Computed values

Formula	Space group	Case	Theory	Remark	Result
orthorhombic In₂Te	Fmm2	-	HSE	-	density of states N(E) averaged over approximately EF ± 0.2 eV 0.240 states/eV per atom; Fermi-surface average of vF 7.752 10⁵ m/s
triclinic ZnSnGePAs	P1	-	optB88-vdW	-	density of states N(E) averaged over approximately EF ± 0.2 eV 0.041 states/eV per atom
trigonal Ag₇Al₂	P-3m1	-	LAK	-	density of states N(E) averaged over approximately EF ± 0.2 eV 0.269 states/eV per atom
monoclinic FePd₄Ni₄	C2/m	-	r²SCAN	-	density of states N(E) averaged over approximately EF ± 0.2 eV 0.891 states/eV per atom; spin polarization near EF -75.37 %; max. atomic spin moment ms 3.455 Bohr magnetons
orthorhombic NiAgCuAl	Pmmm	+1% (001) biaxial strain	mBEEF	-	density of states N(E) averaged over approximately EF ± 0.2 eV 0.399 states/eV per atom; Fermi-surface average of vF 6.198 10⁵ m/s; E(ε) − E(0) 2.066 meV atom⁻¹; mean in-plane stress σ∥ (positive = tensile) 2.046 GPa
tetragonal MnCuZn₆	P4/mmm	+1% (001) biaxial strain	LDA	-	density of states N(E) averaged over approximately EF ± 0.2 eV 0.355 states/eV per atom; spin polarization near EF -23.08 %; max. atomic spin moment ms 2.774 Bohr magnetons
orthorhombic Ni₃Te₂	Cmcm	-	GGA-PBEsol	-	density of states N(E) averaged over approximately EF ± 0.2 eV 0.674 states/eV per atom
tetragonal TaAu₂Cu	P4/mmm	-	LAK	-	density of states N(E) averaged over approximately EF ± 0.2 eV 0.468 states/eV per atom; Fermi-surface average of vF 6.915 10⁵ m/s
monoclinic ScTaFeGe₂	C2/m	same cell size and shape as ScZrFeGe₂	GGA-PBEsol	-	density of states N(E) averaged over approximately EF ± 0.2 eV 0.560 states/eV per atom; G_VRH 60.83 GPa; Hill Young's modulus EH 155.3 GPa; ν (Hill average) 0.277; isotropic aggregate VP 4.780 km/s; shear sound speed (polycrystalline) 2.656 km/s
tetragonal PbSnZnSe₃	I4mm	-	v2-sregTM	doubtful: the average over energy may be far from the value at the Fermi level itself, and can even change the other way	density of states N(E) averaged over approximately EF ± 0.2 eV 0.110 states/eV per atom
monoclinic Rh₃Te₄	C2/m	same cell size and shape as Ti₃Te₄	r²SCAN-L	-	density of states N(E) averaged over approximately EF ± 0.2 eV 0.393 states/eV per atom
GeSnC	Ima2	-	HSE	-	density of states N(E) averaged over approximately EF ± 0.2 eV 0.383 states/eV per atom
monoclinic TaAg₅	C2/m	-	GGA-PBEsol	-	density of states N(E) averaged over approximately EF ± 0.2 eV 0.401 states/eV per atom; G_VRH 46.00 GPa; Hill Young's modulus EH 124.5 GPa; ν (Hill average) 0.353; isotropic aggregate VP 4.114 km/s; shear sound speed (polycrystalline) 1.962 km/s
rhombohedral BaZrNi₂Sb₂	R3m	-	WC	-	density of states N(E) averaged over approximately EF ± 0.2 eV 0.358 states/eV per atom
monoclinic WIr₂	C2/m	-	SCAN+rVV10	-	density of states N(E) averaged over approximately EF ± 0.2 eV 0.729 states/eV per atom
rhombohedral AgCuCl₆	R-3	-	LDA	doubtful: it relaxed to a cell whose proportions differ from the given one's by over 8%	density of states N(E) averaged over approximately EF ± 0.2 eV 1.291 states/eV per atom
monoclinic NbZrW₂C₄	P2/m	same cell size and shape as HfZrW₂C₄	HISS	-	density of states N(E) averaged over approximately EF ± 0.2 eV 0.273 states/eV per atom
monoclinic Ge₂TiSe₂Te₂	C2/m	-	mBEEF	doubtful: the cell's symmetry or starting geometry may have kept it from a lower structure	density of states N(E) averaged over approximately EF ± 0.2 eV 0.267 states/eV per atom
cubic Ag₇Ge	Fm-3m	+0.5% (001) biaxial strain	LDA	-	density of states N(E) averaged over approximately EF ± 0.2 eV 0.285 states/eV per atom
orthorhombic Mn₃Sb	Cmcm	same cell size and shape as Mn₃As	GGA-PBEsol	-	density of states N(E) averaged over approximately EF ± 0.2 eV 0.880 states/eV per atom; spin polarization near EF 7.67 %; max. atomic spin moment ms 2.491 Bohr magnetons
hexagonal CeZnIn	P6₃/mmc	-	rev-vdW-DF2	-	density of states N(E) averaged over approximately EF ± 0.2 eV 2.227 states/eV per atom; spin polarization near EF 54.71 %; max. atomic spin moment ms 0.661 Bohr magnetons
NiAgPt5	R3m	-	r²SCAN+rVV10	-	density of states N(E) averaged over approximately EF ± 0.2 eV 1.067 states/eV per atom; spin polarization near EF -5.85 %; max. atomic spin moment ms 0.992 Bohr magnetons
orthorhombic Sn₅Pb₃Si₂	Imm2	-	SCAN	-	density of states N(E) averaged over approximately EF ± 0.2 eV 0.123 states/eV per atom
Cd4Pd2GaAl	P-6m2	+2.4% biaxial strain in the (0001) plane, other dimensions held	r²SCAN+rVV10	-	density of states N(E) averaged over approximately EF ± 0.2 eV 0.234 states/eV per atom
tetragonal Co₃Al₄	I4/mmm	+1.5% (001) biaxial strain	r²SCAN	-	density of states N(E) averaged over approximately EF ± 0.2 eV 0.258 states/eV per atom; spin polarization near EF -4.74 %; max. atomic spin moment ms 1.557 Bohr magnetons
tetragonal ZrNb₂Mn	P4/mmm	-	revTPSS	-	density of states N(E) averaged over approximately EF ± 0.2 eV 0.962 states/eV per atom; Fermi-surface average of vF 3.500 10⁵ m/s
Zr3CuAs	Cmcm	-	r²SCAN	doubtful: it relaxed to a cell whose proportions differ from the given one's by over 8%	density of states N(E) averaged over approximately EF ± 0.2 eV 0.905 states/eV per atom; G_VRH 33.21 GPa; Hill Young's modulus EH 90.63 GPa; ν (Hill average) 0.364; isotropic aggregate VP 4.837 km/s; shear sound speed (polycrystalline) 2.235 km/s
L12 Ni₃Sn	Pm-3m	-	HSE	doubtful: the average over energy may be far from the value at the Fermi level itself, and can even change the other way	density of states N(E) averaged over approximately EF ± 0.2 eV 0.364 states/eV per atom
orthorhombic Hf₃SiO	Cmcm	pressurized to 6 GPa	GGA-PBEsol	-	density of states N(E) averaged over approximately EF ± 0.2 eV 0.305 states/eV per atom
MnCu4Cd5	P4/mmm	-	rSCAN	-	density of states N(E) averaged over approximately EF ± 0.2 eV 0.298 states/eV per atom; max. atomic spin moment ms 3.975 Bohr magnetons
trigonal Ti₃SSe₃Te₂	P3m1	-	rev-vdW-DF2	-	density of states N(E) averaged over approximately EF ± 0.2 eV 0.422 states/eV per atom
cubic TiRhPdGa	F-43m	-	LDA (VWN)	-	density of states N(E) averaged over approximately EF ± 0.2 eV 0.895 states/eV per atom; Fermi-surface average of vF 2.624 10⁵ m/s